DFT results

According to DD-RSH-CAM, P on Mg's site in MgZn3Se4 in P-43m (an ordered alloy) has a no-phonon line energy for hole trapping by the defect in charge state 0 of 2.11 eV, a relaxation energy for hole capture in charge state 0 of 1.04 eV, a ⟨ħω⟩ (h⁺ capture, initial q = 0) of 19 meV, a lower limit of the Huang-Rhys parameter for hole capture at q = 0 of 54.5, a classical hole capture barrier (q = 0) of 0.28 eV and an Eem (radiative h⁺ capture, initial charge 0) of 1.08 eV.